When intermetallic RhSn2 [Cmce, #64] (uniaxial strain ∥ [100]: +1%) is calculated with PBEsol+DMFT, the largest lasting moment of a d shell in the paramagnet is 0.030 μB, the largest instantaneous moment of a d shell is 1.130 μB and the mass enhancement of the quasiparticles is 1.041.
We ran r2SCAN meta-GGA on Nb2TaVSn4Sb4 [I4mm, #107] and found that its density is 8.851 g/cm³, its mean distance to the nearest neighbour is 2.870 Å, its lattice constant a is 5.574 Å, its lattice constant c is 16.66 Å and its mean distance from the Sn site to its 8 nearest neighbours is 2.860 Å.
When C28H26Sn2 [P-1, #2] is calculated with SevenNet-0+D3(BJ) (machine-learned potential), the bulk modulus is 10 GPa.
We ran SevenNet-l3i5 (machine-learned potential) on intermetallic IrZn7 [Fm-3m, #225] and found that its lowest optical phonon at the zone centre (negative if imaginary) is 60.68 cm⁻¹.
We ran PET-OMAD-S (machine-learned potential) on PbHg4S3Se2 [I4mm] and found that its lowest optical phonon at the zone centre (negative if imaginary) is 19.23 cm⁻¹.
When Ba2CaMgCd2Sb2As2 [Cm, #8] is calculated with DFT-LDA, the hole mass (harmonic mean over directions) is 0.152 m_e.
When LiYBr4 [P2/m] is calculated with DFT-LDA (remark: doubtful), the electron effective mass is 0.98 electron masses.
When neptunium rhodium germanide (NpRh2Ge2) [I4/mmm, #139] (uniaxial strain ∥ [001]: +4.5%) is calculated with PBEsol+SOC, the density of states within about 0.2 eV of the Fermi level is 1.473 states/eV per atom, the largest spin moment on one atom is 3.349 μB and the largest orbital moment on one atom, in size is 3.250 μB.